Compound	Case	Method	Remark	Trap energy E_T − E_v in In0.5Ga0.5As band-edge reference, vertical transition -1 → -2 [eV]	Structural relaxation energy after vertical charging, q = -1 to q = -2 [eV]	Trap energy E_T − E_v in In0.5Ga0.5As band-edge reference, vertical transition -2 → -1 [eV]	Structural relaxation energy after vertical charging, q = -2 to q = -1 [eV]	Mass-weighted structural difference between the equilibrium geometries in charge states -1 and -2 [amu^½ Å]
Ga on As's site near the interface of Al2O3 on cation-terminated In0.5Ga0.5As(001)	4.7 Å into the In0.5Ga0.5As from interface 2, the lower cation-terminated (001) face of In0.5Ga0.5As against Al2O3, at a site bonded to 2 Ga + 2 In	DFT-HSE06	one site in one model; one charge is only metastable; this method missed its lab check	0.97	0.25	0.49	0.23	3.0